compound	case	method	remark	estimated asymptotic outward kinetic energy of AsH for an initial recoil energy of 8.669 eV [eV]	estimated asymptotic outward kinetic energy of AsH for an initial recoil energy of 9.712 eV [eV]
OH/H-terminated GaAs(110) surface, with one OH atop every topmost Ga and one H atop every topmost As	recoil ejection of AsH from the surface, surface-normal impulse toward the vacuum on all of AsH, linked to the slab by 3 As–Ga bonds, its As located 2.08 Å below the uppermost atom, 1.35 nm² cell at 0 K	r²SCAN molecular dynamics	not checked against measurements	0.84	1.93